First-principles data

CCSD(T)//ωB97X-D3(BJ) gives the gas-phase dissociation Sn(allyl)Me3 → SnMe3 + allyl (remark: not checked against measurements) a dissociation energy at 0 K of 2.42 eV.
CCSD(T)//ωB97X-D3(BJ) gives the gas-phase dissociation Ni(CO)3(OH2) → Ni(CO)2(OH2) + CO (remark: not checked against measurements; some of this molecule's thresholds have a large triples correction) a dissociation energy at 0 K of 1.13 eV.
B2GP-PLYP-D3(BJ)//ωB97X-D3(BJ) predicts that the gas-phase dissociation TaO(OH)(OtBu)2 → TaO(OtBu)2 + OH (remark: not checked against measurements) has a dissociation energy at 0 K of 5.53 eV.
ωB97M-V//ωB97X-D3(BJ) gives the gas-phase dissociation AsMe2(NEtMe) → AsMe2 + NEtMe (remark: not checked against measurements) a dissociation energy at 0 K of 2.38 eV.
PBE0-D3(BJ)//ωB97X-D3(BJ) predicts that cleavage of the Fe(CO)3–PF3 bond in gas-phase Fe(CO)3(PF3) (remark: not checked against measurements; a ground state's spin is unsure) has a dissociation energy at 0 K of 1.37 eV.
r²SCAN-D4//ωB97X-D3(BJ) gives the gas-phase dissociation Ru(CO)4(py) → Ru(CO)4 + pyridine (py: pyridine) (remark: not checked against measurements) a dissociation energy at 0 K of 1.14 eV.
B2GP-PLYP-D3(BJ)//ωB97X-D3(BJ) gives the gas-phase dissociation MgCp(vinyl) → Mg(vinyl) + Cp (remark: not checked against measurements) a dissociation energy at 0 K of 3.64 eV.
CCSD(T)//ωB97X-D3(BJ) gives the gas-phase dissociation PMe2(OtBu) → PMe(OtBu) + CH3 (remark: not checked against measurements) a dissociation energy at 0 K of 3.03 eV.
r²SCAN-D4//ωB97X-D3(BJ) gives the gas-phase dissociation W(C2Me2)(CO)5 → W(C2Me2)(CO)4 + CO (C2Me2: 2-butyne) (remark: not checked against measurements) a dissociation energy at 0 K of 0.96 eV.
CCSD(T)//ωB97X-D3(BJ) predicts that the gas-phase dissociation ZrCl3(OEt) → ZrCl3 + OEt (remark: not checked against measurements; a structure keeps a stray imaginary mode) has a dissociation energy at 0 K of 5.14 eV.
CCSD(T)//ωB97X-D3(BJ) gives the gas-phase dissociation IrCp(CO) → Ir(CO) + Cp (remark: not checked against measurements; a ground state's spin is unsure) a dissociation energy at 0 K of 3.19 eV.
ωB97M-V//ωB97X-D3(BJ) gives cleavage of the Co(CF3)(CO)2–CO bond in gas-phase Co(CF3)(CO)3 (remark: not checked against measurements; a ground state's spin is unsure) a dissociation energy at 0 K of 0.81 eV.
CCSD(T)//ωB97X-D3(BJ) gives the gas-phase dissociation Ga(SiCl3)Cl2 → Ga(SiCl3)Cl + Cl (remark: not checked against measurements) a dissociation energy at 0 K of 4.23 eV.
CCSD(T)//ωB97X-D3(BJ) predicts that the gas-phase dissociation GaMe2(SiCl3) → GaMe(SiCl3) + CH3 (remark: not checked against measurements) has a dissociation energy at 0 K of 3.21 eV.
r²SCAN-D4//ωB97X-D3(BJ) gives the gas-phase dissociation YCl2(NEt2) → YCl(NEt2) + Cl (remark: not checked against measurements) a dissociation energy at 0 K of 5.33 eV.
ωB97M-V//ωB97X-D3(BJ) gives the gas-phase dissociation YH(NEtMe)2 → Y(NEtMe)2 + H (remark: not checked against measurements) a dissociation energy at 0 K of 3.17 eV.
CCSD(T)//ωB97X-D3(BJ) gives the gas-phase dissociation SiMe2F(NHSiMe3) → SiMeF(NHSiMe3) + CH3 (remark: not checked against measurements) a dissociation energy at 0 K of 4.09 eV.
ωB97M-V//ωB97X-D3(BJ) gives the gas-phase dissociation GaCl2(iPr-amd) → GaCl2 + iPr-amd (iPr-amd: N,N'-diisopropylacetamidinato) (remark: not checked against measurements) a dissociation energy at 0 K of 4.27 eV.
r²SCAN-D4//ωB97X-D3(BJ) predicts that the gas-phase dissociation MoO2(NH2)(iPr-amd) → MoO2(iPr-amd) + NH2 (iPr-amd: N,N'-diisopropylacetamidinato) (remark: not checked against measurements) has a dissociation energy at 0 K of 2.80 eV.
CCSD(T)//ωB97X-D3(BJ) gives the gas-phase dissociation GaMe(OSiMe3) → GaMe + OSiMe3 (remark: not checked against measurements) a dissociation energy at 0 K of 3.18 eV.
B2GP-PLYP-D3(BJ)//ωB97X-D3(BJ) predicts that the gas-phase dissociation Ti(NCO)(NMe2)3 → Ti(NMe2)3 + NCO (remark: not checked against measurements) has a dissociation energy at 0 K of 5.33 eV.
CCSD(T)//ωB97X-D3(BJ) gives the gas-phase dissociation Al(iPr)3 → Al(iPr)2 + iPr (remark: not checked against measurements) a dissociation energy at 0 K of 3.06 eV.
B2GP-PLYP-D3(BJ)//ωB97X-D3(BJ) gives the gas-phase dissociation TiH(vinyl)3 → TiH(vinyl)2 + C2H3 (remark: not checked against measurements) a dissociation energy at 0 K of 2.98 eV.
CCSD(T)//ωB97X-D3(BJ) predicts that the gas-phase dissociation Hf(iPr)Cl3 → Hf(iPr)Cl2 + Cl (remark: not checked against measurements) has a dissociation energy at 0 K of 5.48 eV.
CCSD(T)//ωB97X-D3(BJ) predicts that cleavage of the Mo(CO)3–PH3 bond in gas-phase Mo(CO)3(PH3) (remark: not checked against measurements) has a dissociation energy at 0 K of 1.28 eV.
ωB97M-V//ωB97X-D3(BJ) predicts that the gas-phase dissociation Sc(NH2)(OEt)2 → Sc(NH2)(OEt) + OEt (remark: not checked against measurements; a structure keeps a stray imaginary mode) has a dissociation energy at 0 K of 4.97 eV.
PBE0-D3(BJ)//ωB97X-D3(BJ) gives the gas-phase dissociation Se(NH2)(NHtBu) → Se(NHtBu) + NH2 (remark: not checked against measurements) a dissociation energy at 0 K of 2.16 eV.
r²SCAN-D4//ωB97X-D3(BJ) gives the gas-phase dissociation Co(CO)2(NO)(py) → Co(CO)(NO)(py) + CO (py: pyridine) (remark: not checked against measurements) a dissociation energy at 0 K of 1.67 eV.
r²SCAN-D4//ωB97X-D3(BJ) predicts that the gas-phase dissociation VEt3(OH) → VEt3 + OH (remark: not checked against measurements) has a dissociation energy at 0 K of 4.45 eV.
B2GP-PLYP-D3(BJ)//ωB97X-D3(BJ) predicts that the gas-phase dissociation CrCp(NH2) → Cr(NH2) + Cp (remark: not checked against measurements) has a dissociation energy at 0 K of 3.61 eV.
ωB97M-V//ωB97X-D3(BJ) gives the gas-phase dissociation Ti(C5Me5)H3 → TiH3 + C5Me5 (remark: not checked against measurements) a dissociation energy at 0 K of 3.79 eV.
r²SCAN-D4//ωB97X-D3(BJ) gives the gas-phase dissociation GaMe3(thf) → GaMe2(thf) + CH3 (thf: tetrahydrofuran) (remark: not checked against measurements) a dissociation energy at 0 K of 3.13 eV.